Calculated properties

Within transition-state theory on HSE06-D3(BJ)//r²SCAN+rVV10 with a CCSD(T) cluster correction, the etch step (*O)SiF3 + H2O(g) → *OH + SiF3(OH)(g) (H2O breaking the last Si-O back bond; once the site has reacted with 2 HF) on amorphous SiO2 with 1.4 free OH per nm² (at the Si that starts bonded to F at 1.56, F at 1.57, F at 1.58 and O at 1.59 Å, whose 1.59 Å bond breaks, 1.45 nm² cell) (remark: r2SCAN+rVV10 missed its lab check on barriers; a higher saddle may lie on the way; one patch of a glass that a learned potential made; one site of one small amorphous model; the surface is metastable, as it has a lower form) is found to have a log10 of the forward rate per vacant site (s⁻¹) from the gas at a reactant partial pressure of 1 Torr and 25 °C of -10.4, a log10 of the forward rate per vacant site (s⁻¹) from the gas at a reactant partial pressure of 1 Torr and 250 °C of -5.4, a log10 of the forward rate per vacant site (s⁻¹) from the gas at a reactant partial pressure of 1 Torr and 600 °C of -2.6, a decadic logarithm of the barrier-crossing rate constant in s⁻¹ from the adsorbed state at 25 °C of -7.8, a decadic logarithm of the barrier-crossing rate constant in s⁻¹ from the adsorbed state at 250 °C of 0.5 and a decadic logarithm of the barrier-crossing rate constant in s⁻¹ from the adsorbed state at 600 °C of 4.9.

The etch step (*Si)3Si(OCH3) + HCl(g) → (*Si)2SiCl(OCH3) + *SiH (HCl breaking the Si-Si back bond) on Si(111) with a monolayer of H (one on each outermost Si atom) (in-plane cell area of 1.15 nm²) was studied in transition-state theory on HSE06-D3(BJ)//r²SCAN+rVV10 with a ωB97M-V cluster correction (remark: r2SCAN+rVV10 missed its lab check on barriers), where its log10 of the forward rate per vacant site (s⁻¹) from the gas at a reactant partial pressure of 1 Torr and 25 °C equals -25.4, its log10 of the forward rate per vacant site (s⁻¹) from the gas at a reactant partial pressure of 1 Torr and 250 °C equals -13.2, its log10 of the forward rate per vacant site (s⁻¹) from the gas at a reactant partial pressure of 1 Torr and 600 °C equals -6.7, its decadic logarithm of the barrier-crossing rate constant in s⁻¹ from the adsorbed state at 25 °C equals -20.2, its decadic logarithm of the barrier-crossing rate constant in s⁻¹ from the adsorbed state at 250 °C equals -6.2 and its decadic logarithm of the barrier-crossing rate constant in s⁻¹ from the adsorbed state at 600 °C equals 1.3.

Within transition-state theory on r²SCAN+rVV10, the etch step (*N)2SiCl2 + HF(g) → (*N)SiCl2F + *NH (HF breaking the Si-N back bond; once the site has reacted with 1 HCl; the site also has a dative bond to *NH2) on Cl/NH-terminated β-Si3N4(0001) (6.0 Cl/nm², 6.0 NH/nm²) (in-plane cell area of 1.50 nm²) (remark: this method missed its lab check on barriers; a barrierless path may exist; includes the relief of any strain from the step before) is found to have a log10 of the forward rate per vacant site (s⁻¹) from the gas at a reactant partial pressure of 1 Torr and 25 °C of -4.7, a log10 of the forward rate per vacant site (s⁻¹) from the gas at a reactant partial pressure of 1 Torr and 250 °C of -1.8 and a log10 of the forward rate per vacant site (s⁻¹) from the gas at a reactant partial pressure of 1 Torr and 600 °C of -0.2.

The reaction Si-H* + WF6 → Si-WF5* + HF (ligand exchange on a hydrogen-ended surface) on 4H-SiC(0001), with one H on each top Si atom (simulation cell of area 0.98 nm²) was studied in transition-state theory on RPBE//r²SCAN+rVV10 (remark: not checked against measurements; a lower path may exist; on the hexagonally stacked one of this polytype's two terraces), where its log10 of the gas-surface reaction rate per available site (s⁻¹) at a reactant partial pressure of 1 Torr and 100 °C equals -48.3, its log10 of the gas-surface reaction rate per available site (s⁻¹) at a reactant partial pressure of 1 Torr and 200 °C equals -37.7, its log10 of the gas-surface reaction rate per available site (s⁻¹) at a reactant partial pressure of 1 Torr and 300 °C equals -30.7 and its log10 of the gas-surface reaction rate per available site (s⁻¹) at a reactant partial pressure of 1 Torr and 400 °C equals -25.8.

Within transition-state theory on r²SCAN+rVV10, the etch step Cl2(g) → Cl (on a further H) + Cl (on the site's own Ge and its neighbour Ge), with the surface's Ge-Ge (the named bond) and Ge-Ge and Ge-H parted, which frees HCl (the first reaction of Cl2 near the Ge-Ge back bond of (*Ge)(*GeH)GeCl2; once the site has reacted with 1 HCl) on Ge(110) covered by 1 ML H (one per top Ge atom) (cell area 1.36 nm²) (remark: this method missed its lab check on barriers; a lower path may exist; another bond may react more easily) is found to have a base-10 logarithm of the forward rate per unoccupied site in s⁻¹, from the gas at 1 Torr, 25 °C of 1.8, a base-10 logarithm of the forward rate per unoccupied site in s⁻¹, from the gas at 1 Torr, 250 °C of 2.2, a base-10 logarithm of the forward rate per unoccupied site in s⁻¹, from the gas at 1 Torr, 600 °C of 2.5, a common logarithm of the elementary-step rate constant in s⁻¹ at 25 °C, referenced to the adsorbed state of 7.3, a common logarithm of the elementary-step rate constant in s⁻¹ at 250 °C, referenced to the adsorbed state of 9.5 and a common logarithm of the elementary-step rate constant in s⁻¹ at 600 °C, referenced to the adsorbed state of 10.6.

Within transition-state theory on rev-vdW-DF2//r²SCAN+rVV10, the ligand transfer F* + GaCl3 → Cl* + GaFCl2, which hands Cl to a top La atom (originally bonded to 9 F) on LaF3(0001) surface (cell area 1.33 nm²) (remark: r2SCAN+rVV10 missed its lab check on barriers; a higher saddle may lie on the way; a lower path may exist; the products lie above the transition state) is found to have a base-10 logarithm of the forward rate per unoccupied site in s⁻¹, from the gas at 1 Torr, 350 °C of 2.2, a common logarithm of the elementary-step rate constant in s⁻¹ at 150 °C, referenced to the adsorbed state of -1.0, a common logarithm of the elementary-step rate constant in s⁻¹ at 250 °C, referenced to the adsorbed state of 1.5 and a common logarithm of the elementary-step rate constant in s⁻¹ at 350 °C, referenced to the adsorbed state of 3.2.

Within transition-state theory on HSE06-D3(BJ)//r²SCAN+rVV10, the reaction O-AlH2(NEtMe2)* + H2O → O-AlH(OH)(NEtMe2)* + H2 (co-reactant's ligand exchange; following O-H* + AlH3(NEtMe2) → O-AlH2(NEtMe2)* + H2; the grafted Al is bonded to one O and one OH of the surface) on hydroxylated α-Al2O3(0001), with 15.3 bridging OH per nm² (1.37 nm² cell) (remark: r2SCAN+rVV10 missed its lab check on barriers; other bonds change too) is found to have a log10 of the rate in s⁻¹ per unoccupied site for gas-phase reactant at 1 Torr crossing the barrier at 100 °C of 3.9, a log10 of the rate in s⁻¹ per unoccupied site for gas-phase reactant at 1 Torr crossing the barrier at 200 °C of 3.7, a log10 of the rate in s⁻¹ per unoccupied site for gas-phase reactant at 1 Torr crossing the barrier at 300 °C of 3.6, a log10 of the rate in s⁻¹ per unoccupied site for gas-phase reactant at 1 Torr crossing the barrier at 400 °C of 3.6, a log k (base 10, s⁻¹) referenced to the adsorbed state, T = 100 °C of 5.7 and a log k (base 10, s⁻¹) referenced to the adsorbed state, T = 200 °C of 7.2.

The reaction GeH4(g) → GeH3* + H* (dissociative adsorption; GeH3 goes to the Ga atom and H to the Sb atom) at two bonded surface atoms (bare Ga and bare Sb) on clean (110) surface of GaSb (surface supercell of 1.58 nm²) was studied in transition-state theory on ωB97M-V//r²SCAN+rVV10 (remark: r2SCAN+rVV10 missed its lab check on barriers), where its log10 of the rate in s⁻¹ per unoccupied site for gas-phase reactant at 1 Torr crossing the barrier at 400 °C equals -3.5, its log10 of the rate in s⁻¹ per unoccupied site for gas-phase reactant at 1 Torr crossing the barrier at 550 °C equals -2.2, its log10 of the rate in s⁻¹ per unoccupied site for gas-phase reactant at 1 Torr crossing the barrier at 700 °C equals -1.2, its log k (base 10, s⁻¹) referenced to the adsorbed state, T = 400 °C equals 3.2, its log k (base 10, s⁻¹) referenced to the adsorbed state, T = 550 °C equals 4.9 and its log k (base 10, s⁻¹) referenced to the adsorbed state, T = 700 °C equals 6.1.

Within transition-state theory on rev-vdW-DF2//r²SCAN+rVV10, the reaction C2H2(g) → C2H2* (addition to dangling bonds; one C atom bonds to each site) at two top atoms that face each other across a trough (bare C and bare C) on otherwise H-covered diamond(110) (1.07 nm² cell) (remark: r2SCAN+rVV10 missed its lab check on barriers) is found to have a log10 of the rate in s⁻¹ per unoccupied site for gas-phase reactant at 1 Torr crossing the barrier at 700 °C of 1.9, a log10 of the rate in s⁻¹ per unoccupied site for gas-phase reactant at 1 Torr crossing the barrier at 900 °C of 2.2 and a log10 of the rate in s⁻¹ per unoccupied site for gas-phase reactant at 1 Torr crossing the barrier at 1100 °C of 2.5.

Within transition-state theory on r²SCAN+rVV10, the reaction H2S(g) → SH* + H* (dissociative adsorption; SH goes to the In atom and H to the Sb atom) at two bonded surface atoms (bare In and bare Sb) on clean (110) surface of InSb (surface supercell of 1.80 nm²) (remark: this method missed its lab check on barriers) is found to have a log10 of the rate in s⁻¹ per unoccupied site for gas-phase reactant at 1 Torr crossing the barrier at 300 °C of -0.3, a log10 of the rate in s⁻¹ per unoccupied site for gas-phase reactant at 1 Torr crossing the barrier at 400 °C of 0.2, a log10 of the rate in s⁻¹ per unoccupied site for gas-phase reactant at 1 Torr crossing the barrier at 500 °C of 0.5, a log k (base 10, s⁻¹) referenced to the adsorbed state, T = 300 °C of 4.3, a log k (base 10, s⁻¹) referenced to the adsorbed state, T = 400 °C of 5.6 and a log k (base 10, s⁻¹) referenced to the adsorbed state, T = 500 °C of 6.6.

The reaction GeH4(g) → GeH3* + H* (dissociative adsorption; GeH3 goes to the N atom and H to the Al atom) at two bonded surface atoms (bare Al and bare N) on pristine AlN(11-20) (simulation cell of area 1.07 nm²) was studied in transition-state theory on rev-vdW-DF2//r²SCAN+rVV10 (remark: r2SCAN+rVV10 missed its lab check on barriers), where its log10 of the gas-surface reaction rate per available site (s⁻¹) at a reactant partial pressure of 1 Torr and 1100 °C equals 1.6, its log10 of the gas-surface reaction rate per available site (s⁻¹) at a reactant partial pressure of 1 Torr and 1350 °C equals 1.8, its log10 of the gas-surface reaction rate per available site (s⁻¹) at a reactant partial pressure of 1 Torr and 1600 °C equals 1.9, its decadic logarithm of the unimolecular rate constant (s⁻¹) for reaction of the adsorbed complex at 1100 °C equals 9.4, its decadic logarithm of the unimolecular rate constant (s⁻¹) for reaction of the adsorbed complex at 1350 °C equals 9.8 and its decadic logarithm of the unimolecular rate constant (s⁻¹) for reaction of the adsorbed complex at 1600 °C equals 10.0.

Within transition-state theory on HSE06-D3(BJ)//r²SCAN+rVV10, the etch step *Ga + *NH2 + HI(g) → *Ga-I + NH3(g) (HI turning NH2 into NH3) on slab of GaN(0001) passivated with NH2 on ¾ of its uppermost Ga atoms and NH3 on the remaining ¼ (cell area 1.05 nm²) (remark: not checked against measurements; a higher saddle may lie on the way; the polar slab has an unscreened field; the saddle covers only a later part of the step; the saddle may be that of another motion) is found to have a base-10 logarithm of the forward rate per unoccupied site in s⁻¹, from the gas at 1 Torr, 25 °C of 0.7, a base-10 logarithm of the forward rate per unoccupied site in s⁻¹, from the gas at 1 Torr, 250 °C of 0.8, a base-10 logarithm of the forward rate per unoccupied site in s⁻¹, from the gas at 1 Torr, 600 °C of 0.9, a log10 of the rate constant for crossing the barrier from the initial state, in s⁻¹, at 25 °C of -7.6, a log10 of the rate constant for crossing the barrier from the initial state, in s⁻¹, at 250 °C of 0.8 and a log10 of the rate constant for crossing the barrier from the initial state, in s⁻¹, at 600 °C of 5.2.

Within transition-state theory on RPBE//r²SCAN+rVV10, the reaction PH3(g) + CH3* → PH2* + CH4(g) (exchange with a surface group; the molecule's H atom bonds to the surface group's C atom, and the rest of the molecule stays on the surface) at a surface Ga atom on otherwise clean GaAs(111)A-2×2 (H bonded to a neighbouring As, A = 1.66 nm² per cell) (remark: not checked against measurements) is found to have a log10 of the rate in s⁻¹ per unoccupied site for gas-phase reactant at 1 Torr crossing the barrier at 400 °C of -6.2, a log10 of the rate in s⁻¹ per unoccupied site for gas-phase reactant at 1 Torr crossing the barrier at 550 °C of -4.7 and a log10 of the rate in s⁻¹ per unoccupied site for gas-phase reactant at 1 Torr crossing the barrier at 700 °C of -3.6.

The etch step (*Ge)2GeCl2 + HCl(g) → (*Ge)GeCl3 + *GeH (HCl breaking the Ge-Ge back bond; once the site has reacted with 1 HCl) on (100) surface of Si0.5Ge0.5 in the 2×1 reconstruction with one Cl at each end of every dimer (germanium atom with starting bonds of 2.17 and 2.18 Å to chlorine and 2.45 and 2.46 Å to germanium, losing the 2.46 Å bond, 1.22 nm² simulation cell) was studied in transition-state theory on HSE06-D3(BJ)//r²SCAN+rVV10 (remark: r2SCAN+rVV10 missed its lab check on barriers; includes the strain of a crowded layer; one random arrangement of the alloy), where its log10 of the forward rate per vacant site (s⁻¹) from the gas at a reactant partial pressure of 1 Torr and 25 °C equals -23.5, its log10 of the forward rate per vacant site (s⁻¹) from the gas at a reactant partial pressure of 1 Torr and 250 °C equals -12.3, its log10 of the forward rate per vacant site (s⁻¹) from the gas at a reactant partial pressure of 1 Torr and 600 °C equals -6.1, its decadic logarithm of the barrier-crossing rate constant in s⁻¹ from the adsorbed state at 25 °C equals -18.0 and its decadic logarithm of the barrier-crossing rate constant in s⁻¹ from the adsorbed state at 250 °C equals -5.5.

The reaction O-H* + Si2H6 → O-SiH3* + SiH4 (first ligand exchange) on hydroxylated monoclinic HfO2(-111), with 2.3 terminal OH and 2.3 bridging OH per nm² (1.31 nm² cell) was studied in transition-state theory on RPBE//r²SCAN+rVV10 (remark: r2SCAN+rVV10 missed its lab check on barriers; this method's largest rise lies between other states), where its log10 of the gas-surface reaction rate per available site (s⁻¹) at a reactant partial pressure of 1 Torr and 100 °C equals -15.6, its log10 of the gas-surface reaction rate per available site (s⁻¹) at a reactant partial pressure of 1 Torr and 200 °C equals -12.2, its log10 of the gas-surface reaction rate per available site (s⁻¹) at a reactant partial pressure of 1 Torr and 300 °C equals -9.9 and its log10 of the gas-surface reaction rate per available site (s⁻¹) at a reactant partial pressure of 1 Torr and 400 °C equals -8.3.

The reaction PH3(g) + Cl* → PH2* + HCl(g) (exchange with a surface group; the molecule's H atom bonds to the surface group's Cl atom, and the rest of the molecule stays on the surface) at a surface In atom at the trench's edge on InAs (001) (beta2(2x4) reconstruction, otherwise clean) (H bonded to a neighbouring As, A = 2.96 nm² per cell) was studied in transition-state theory on RPBE//r²SCAN+rVV10 (remark: not checked against measurements; the products lie above the transition state; the saddle may be that of another motion), where its log10 of the rate in s⁻¹ per unoccupied site for gas-phase reactant at 1 Torr crossing the barrier at 400 °C equals -5.4, its log10 of the rate in s⁻¹ per unoccupied site for gas-phase reactant at 1 Torr crossing the barrier at 550 °C equals -3.8 and its log10 of the rate in s⁻¹ per unoccupied site for gas-phase reactant at 1 Torr crossing the barrier at 700 °C equals -2.7.

The etch step HCl(g) → Cl (on 1 Ti) + H (on 1 O), with the surface's Ti-F formed (HCl splitting its H-Cl bond, starting over Ti and O) on fluorinated anatase TiO2 (001) with terminal F at 4.7 atoms per nm² (cell area 1.28 nm²) was studied in transition-state theory on ωB97M-V//r²SCAN+rVV10 (remark: not checked against measurements), where its base-10 logarithm of the forward rate per unoccupied site in s⁻¹, from the gas at 1 Torr, 25 °C equals 2.6, its base-10 logarithm of the forward rate per unoccupied site in s⁻¹, from the gas at 1 Torr, 250 °C equals 2.8, its base-10 logarithm of the forward rate per unoccupied site in s⁻¹, from the gas at 1 Torr, 600 °C equals 3.1, its common logarithm of the elementary-step rate constant in s⁻¹ at 25 °C, referenced to the adsorbed state equals 9.3 and its common logarithm of the elementary-step rate constant in s⁻¹ at 250 °C, referenced to the adsorbed state equals 10.8.

The ligand transfer F* + SOCl2 → Cl* + SOFCl, which hands Cl to the added Al atom (originally bonded to 5 F) on α-AlF3(01-12) with a single AlF3 ad-unit (cell area 1.92 nm²) was studied in transition-state theory on r²SCAN+rVV10 (remark: this method missed its lab check on barriers; a lower path may exist; the barrier may be largely the molecule's release from another site), where its base-10 logarithm of the forward rate per unoccupied site in s⁻¹, from the gas at 1 Torr, 350 °C equals -9.2, its common logarithm of the elementary-step rate constant in s⁻¹ at 150 °C, referenced to the adsorbed state equals -18.6, its common logarithm of the elementary-step rate constant in s⁻¹ at 250 °C, referenced to the adsorbed state equals -12.5 and its common logarithm of the elementary-step rate constant in s⁻¹ at 350 °C, referenced to the adsorbed state equals -8.3.

Within transition-state theory on ωB97M-V//r²SCAN+rVV10, the etch step PF3(g) → F (on 1 Ti) + PF2 (on 1 O and 1 Ti) (PF3 breaking its P-F bond) on bare tetragonal SrTiO3(001), TiO2-ended (1.21 nm² cell) (remark: not checked against measurements) is found to have a base-10 logarithm of the forward rate per unoccupied site in s⁻¹, from the gas at 1 Torr, 600 °C of 4.0.

The etch step (*NH)(*O)Si(OH)2 + H2O(g) → (*O)Si(OH)3 + *NH2 (H2O breaking the Si-N back bond; once the site has reacted with 1 H2O) on Si2N2O (amorphous, surface groups per nm²: 1.7 NH2, 3.4 OH, 3.4 NH) (at the Si atom initially coordinated to three O at 1.62, 1.63 and 1.66 Å and one N at 1.71 Å, breaking the 1.71 Å bond, 1.18 nm² supercell) was studied in transition-state theory on HSE06-D3(BJ)//r²SCAN+rVV10 (remark: r2SCAN+rVV10 missed its lab check on barriers; its edge-sharing tetrahedra may be unusually reactive; one patch of a glass that a learned potential made; one site of one small amorphous model; the surface is metastable, as it has a lower form), where its log10 of the forward rate per vacant site (s⁻¹) from the gas at a reactant partial pressure of 1 Torr and 250 °C equals -12.0, its log10 of the forward rate per vacant site (s⁻¹) from the gas at a reactant partial pressure of 1 Torr and 600 °C equals -6.3, its decadic logarithm of the barrier-crossing rate constant in s⁻¹ from the adsorbed state at 25 °C equals -23.3, its decadic logarithm of the barrier-crossing rate constant in s⁻¹ from the adsorbed state at 250 °C equals -8.1 and its decadic logarithm of the barrier-crossing rate constant in s⁻¹ from the adsorbed state at 600 °C equals 0.0.

The ligand transfer F* + SiCl4 → Cl* + SiFCl3, which hands Cl to a top Zr atom (originally bonded to 6 F; already with 2 Cl in place of as many F) on (100)-oriented β-ZrF4 surface (cell area 1.54 nm²) was studied in transition-state theory on ωB97M-V//r²SCAN+rVV10 (remark: r2SCAN+rVV10 missed its lab check on barriers), where its base-10 logarithm of the forward rate per unoccupied site in s⁻¹, from the gas at 1 Torr, 150 °C equals -12.0, its base-10 logarithm of the forward rate per unoccupied site in s⁻¹, from the gas at 1 Torr, 250 °C equals -9.6, its base-10 logarithm of the forward rate per unoccupied site in s⁻¹, from the gas at 1 Torr, 350 °C equals -7.8, its common logarithm of the elementary-step rate constant in s⁻¹ at 150 °C, referenced to the adsorbed state equals -6.9, its common logarithm of the elementary-step rate constant in s⁻¹ at 250 °C, referenced to the adsorbed state equals -3.3 and its common logarithm of the elementary-step rate constant in s⁻¹ at 350 °C, referenced to the adsorbed state equals -0.8.

Within transition-state theory on HSE06-D3(BJ)//r²SCAN+rVV10, the reaction O-Zr(OMe)3* + H2O → O-Zr(OH)(OMe)2* + MeOH (co-reactant's ligand exchange; following O-H* + Zr(OMe)4 → O-Zr(OMe)3* + MeOH; the grafted Zr is bonded to two O of the surface) on hydroxylated m-ZrO2(-111) with 4.5 bridging OH per nm² (simulation cell of area 1.33 nm²) (remark: r2SCAN+rVV10 missed its lab check on barriers; a higher saddle may lie on the way; the barrier may be largely the molecule's release from another site; the products lie above the transition state) is found to have a log10 of the gas-surface reaction rate per available site (s⁻¹) at a reactant partial pressure of 1 Torr and 300 °C of 3.3, a log10 of the gas-surface reaction rate per available site (s⁻¹) at a reactant partial pressure of 1 Torr and 400 °C of 3.1, a decadic logarithm of the unimolecular rate constant (s⁻¹) for reaction of the adsorbed complex at 100 °C of 1.2, a decadic logarithm of the unimolecular rate constant (s⁻¹) for reaction of the adsorbed complex at 200 °C of 3.6, a decadic logarithm of the unimolecular rate constant (s⁻¹) for reaction of the adsorbed complex at 300 °C of 5.2 and a decadic logarithm of the unimolecular rate constant (s⁻¹) for reaction of the adsorbed complex at 400 °C of 6.3.

Within transition-state theory on HSE06-D3(BJ)//r²SCAN+rVV10, the reaction AsH3(g) + H* → AsH2* + H2(g) (exchange with a surface group; the two bonds swap partners) at a surface Sn atom next to Ge on (2×1) phase of H-covered Ge(001) (surface supercell of 2.56 nm²) (remark: not checked against measurements) is found to have a log10 of the rate in s⁻¹ per unoccupied site for gas-phase reactant at 1 Torr crossing the barrier at 300 °C of -8.5, a log10 of the rate in s⁻¹ per unoccupied site for gas-phase reactant at 1 Torr crossing the barrier at 400 °C of -6.8, a log10 of the rate in s⁻¹ per unoccupied site for gas-phase reactant at 1 Torr crossing the barrier at 500 °C of -5.5, a log k (base 10, s⁻¹) referenced to the adsorbed state, T = 300 °C of -1.2, a log k (base 10, s⁻¹) referenced to the adsorbed state, T = 400 °C of 0.8 and a log k (base 10, s⁻¹) referenced to the adsorbed state, T = 500 °C of 2.3.

Within transition-state theory on RPBE//r²SCAN+rVV10, the reaction O-InCl2* + H2O → O-InCl(OH)* + HCl (co-reactant's ligand exchange; following O-H* + InCl3 → O-InCl2* + HCl; the grafted In is bonded to one O and one OH of the surface) on hydroxylated bixbyite In2O3(111), with 3.4 bridging OH per nm² (1.78 nm² cell) (remark: r2SCAN+rVV10 missed its lab check on barriers; a higher saddle may lie on the way; the products lie above the transition state; the saddle may be that of another motion) is found to have a log10 of the rate in s⁻¹ per unoccupied site for gas-phase reactant at 1 Torr crossing the barrier at 200 °C of -4.6, a log10 of the rate in s⁻¹ per unoccupied site for gas-phase reactant at 1 Torr crossing the barrier at 300 °C of -3.1, a log10 of the rate in s⁻¹ per unoccupied site for gas-phase reactant at 1 Torr crossing the barrier at 400 °C of -2.1, a log k (base 10, s⁻¹) referenced to the adsorbed state, T = 100 °C of -2.0, a log k (base 10, s⁻¹) referenced to the adsorbed state, T = 200 °C of 1.5 and a log k (base 10, s⁻¹) referenced to the adsorbed state, T = 300 °C of 3.8.

Within transition-state theory on ωB97M-V//r²SCAN+rVV10, the reaction O-SnBr3* + H2O → O-SnBr2(OH)* + HBr (co-reactant's ligand exchange; following O-H* + SnBr4 → O-SnBr3* + HBr; the grafted Sn is bonded to three O of the surface) on amorphous InGaZnO4 surface bearing 6.9 OH groups per nm² (surface supercell of 1.16 nm²) (remark: r2SCAN+rVV10 missed its lab check on barriers; a lower path may exist; one patch of a glass that a learned potential made; other bonds change too; the barrier may be largely the molecule's release from another site; the products lie above the transition state; the saddle may be that of another motion) is found to have a log10 of the rate in s⁻¹ per unoccupied site for gas-phase reactant at 1 Torr crossing the barrier at 300 °C of -1.2, a log10 of the rate in s⁻¹ per unoccupied site for gas-phase reactant at 1 Torr crossing the barrier at 400 °C of -0.6, a log k (base 10, s⁻¹) referenced to the adsorbed state, T = 100 °C of -6.3, a log k (base 10, s⁻¹) referenced to the adsorbed state, T = 200 °C of -2.1, a log k (base 10, s⁻¹) referenced to the adsorbed state, T = 300 °C of 0.6 and a log k (base 10, s⁻¹) referenced to the adsorbed state, T = 400 °C of 2.6.

Within transition-state theory on rev-vdW-DF2//r²SCAN+rVV10, the etch step *Zn + *SH + HCl(g) → *Zn-Cl + H2S(g) (HCl turning SH into H2S; once the site has reacted with 1 HCl) on bare cubic zinc-blende ZnS(110) (cell area 1.22 nm²) (remark: not checked against measurements; a barrierless path may exist; the products lie above the transition state) is found to have a base-10 logarithm of the forward rate per unoccupied site in s⁻¹, from the gas at 1 Torr, 25 °C of -0.8, a base-10 logarithm of the forward rate per unoccupied site in s⁻¹, from the gas at 1 Torr, 250 °C of 0.4, a base-10 logarithm of the forward rate per unoccupied site in s⁻¹, from the gas at 1 Torr, 600 °C of 1.1, a common logarithm of the elementary-step rate constant in s⁻¹ at 25 °C, referenced to the adsorbed state of -0.5, a common logarithm of the elementary-step rate constant in s⁻¹ at 250 °C, referenced to the adsorbed state of 4.9 and a common logarithm of the elementary-step rate constant in s⁻¹ at 600 °C, referenced to the adsorbed state of 7.7.

Within transition-state theory on r²SCAN+rVV10, the ligand transfer F* + SiHCl3 → Cl* + SiHFCl2, which hands Cl to a top Li atom (originally bonded to 5 F) on LiF(100) surface (cell area 1.18 nm²) (remark: this method missed its lab check on barriers; the saddle may be that of another motion) is found to have a base-10 logarithm of the forward rate per unoccupied site in s⁻¹, from the gas at 1 Torr, 150 °C of -5.2, a base-10 logarithm of the forward rate per unoccupied site in s⁻¹, from the gas at 1 Torr, 250 °C of -4.0, a base-10 logarithm of the forward rate per unoccupied site in s⁻¹, from the gas at 1 Torr, 350 °C of -3.2, a common logarithm of the elementary-step rate constant in s⁻¹ at 150 °C, referenced to the adsorbed state of 2.1, a common logarithm of the elementary-step rate constant in s⁻¹ at 250 °C, referenced to the adsorbed state of 4.0 and a common logarithm of the elementary-step rate constant in s⁻¹ at 350 °C, referenced to the adsorbed state of 5.2.

The ligand transfer F* + SiH4 → H* + SiH3F, which hands H to a top Ga atom (originally bonded to 3 F and 2 O) on F-terminated β-Ga2O3(010) (11.6 F/nm²) (cell area 1.37 nm²) was studied in transition-state theory on HSE06-D3(BJ)//r²SCAN+rVV10 (remark: r2SCAN+rVV10 missed its lab check on barriers; the surface is metastable, as it has a lower form), where its base-10 logarithm of the forward rate per unoccupied site in s⁻¹, from the gas at 1 Torr, 150 °C equals 4.3, its base-10 logarithm of the forward rate per unoccupied site in s⁻¹, from the gas at 1 Torr, 250 °C equals 4.0, its base-10 logarithm of the forward rate per unoccupied site in s⁻¹, from the gas at 1 Torr, 350 °C equals 3.8, its common logarithm of the elementary-step rate constant in s⁻¹ at 150 °C, referenced to the adsorbed state equals 7.6, its common logarithm of the elementary-step rate constant in s⁻¹ at 250 °C, referenced to the adsorbed state equals 8.6 and its common logarithm of the elementary-step rate constant in s⁻¹ at 350 °C, referenced to the adsorbed state equals 9.2.

Within transition-state theory on HSE06-D3(BJ)//r²SCAN+rVV10, the reaction Ga(CH3)3(g) + H* → Ga(CH3)2* + CH4(g) (exchange with a surface group; the molecule's C atom bonds to the surface group's H atom, and the rest of the molecule stays on the surface) at a surface In atom on InN(0001) with adsorbed H (θ_H = 0.75 ML, cell area 1.30 nm²) (remark: not checked against measurements; the barrier may be largely the molecule's release from another site) is found to have a log10 of the rate in s⁻¹ per unoccupied site for gas-phase reactant at 1 Torr crossing the barrier at 400 °C of -1.9, a log10 of the rate in s⁻¹ per unoccupied site for gas-phase reactant at 1 Torr crossing the barrier at 550 °C of -1.6, a log10 of the rate in s⁻¹ per unoccupied site for gas-phase reactant at 1 Torr crossing the barrier at 700 °C of -1.3, a log k (base 10, s⁻¹) referenced to the adsorbed state, T = 400 °C of 2.3, a log k (base 10, s⁻¹) referenced to the adsorbed state, T = 550 °C of 4.1 and a log k (base 10, s⁻¹) referenced to the adsorbed state, T = 700 °C of 5.3.

Within transition-state theory on RPBE//r²SCAN+rVV10, the reaction O-Sn(tBu)(NMe2)2* + H2O → O-Sn(tBu)(NMe2)(OH)* + HNMe2 (co-reactant's ligand exchange; following O-H* + Sn(tBu)(NMe2)3 → O-Sn(tBu)(NMe2)2* + HNMe2; the grafted Sn is bonded to one O of the surface) on hydroxylated rutile SnO2(110) with 4.7 terminal OH and 4.7 bridging OH per nm² (surface supercell of 1.29 nm²) (remark: r2SCAN+rVV10 missed its lab check on barriers; a lower path may exist; sensitive to the slab's thickness) is found to have a log10 of the rate in s⁻¹ per unoccupied site for gas-phase reactant at 1 Torr crossing the barrier at 100 °C of -3.1, a log10 of the rate in s⁻¹ per unoccupied site for gas-phase reactant at 1 Torr crossing the barrier at 200 °C of -2.0, a log10 of the rate in s⁻¹ per unoccupied site for gas-phase reactant at 1 Torr crossing the barrier at 300 °C of -1.2 and a log10 of the rate in s⁻¹ per unoccupied site for gas-phase reactant at 1 Torr crossing the barrier at 400 °C of -0.7.

Within transition-state theory on rev-vdW-DF2//r²SCAN+rVV10, the reaction GeH4(g) → GeH3* + H* (dissociative adsorption; GeH3 goes to the B atom and H to the Ge atom) at the two atoms of one dimer (bare Ge and bare B) on clean germanium (001) surface with a 2×1 reconstruction (surface supercell of 2.56 nm²) (remark: r2SCAN+rVV10 missed its lab check on barriers; a barrierless path may exist; one fragment hasn't reached its own site; the saddle may be that of another motion) is found to have a log10 of the rate in s⁻¹ per unoccupied site for gas-phase reactant at 1 Torr crossing the barrier at 300 °C of 4.6, a log10 of the rate in s⁻¹ per unoccupied site for gas-phase reactant at 1 Torr crossing the barrier at 400 °C of 4.6, a log10 of the rate in s⁻¹ per unoccupied site for gas-phase reactant at 1 Torr crossing the barrier at 500 °C of 4.6, a log k (base 10, s⁻¹) referenced to the adsorbed state, T = 300 °C of 11.3, a log k (base 10, s⁻¹) referenced to the adsorbed state, T = 400 °C of 11.5 and a log k (base 10, s⁻¹) referenced to the adsorbed state, T = 500 °C of 11.7.

Within transition-state theory on HSE06-D3(BJ)//r²SCAN+rVV10, the etch step CCl4(g) → CCl3 (on 2 Mg) + Cl (on 2 Mg), where the CCl3 is held only through its Cl, with no bond from its C to the surface (CCl4 breaking its C-Cl bond) on bare MgO(100) (1.41 nm² cell) (remark: not checked against measurements; the saddle may be that of another motion) is found to have a log10 of the forward rate per vacant site (s⁻¹) from the gas at a reactant partial pressure of 1 Torr and 25 °C of -11.8, a log10 of the forward rate per vacant site (s⁻¹) from the gas at a reactant partial pressure of 1 Torr and 250 °C of -5.0, a log10 of the forward rate per vacant site (s⁻¹) from the gas at a reactant partial pressure of 1 Torr and 600 °C of -1.2, a decadic logarithm of the barrier-crossing rate constant in s⁻¹ from the adsorbed state at 25 °C of -11.6, a decadic logarithm of the barrier-crossing rate constant in s⁻¹ from the adsorbed state at 250 °C of -0.3 and a decadic logarithm of the barrier-crossing rate constant in s⁻¹ from the adsorbed state at 600 °C of 5.8.